Calculated properties

Formula; Symmetry; Case; Method; V_cryst (AIMD, 600 K) [Å3/atom]
Au2InAl2Sn; P-4m2; temperature: 600, phases: crystal; r2SCAN; 21.69